Calculated properties

| formula | space group | theory | calculated band gap [eV] | measured |
|---|---|---|---|---|
| Sr2Nb2O7 | Cmc21 | HSE06 | 4.14 | band gap 3.9 eV (layered perovskite) |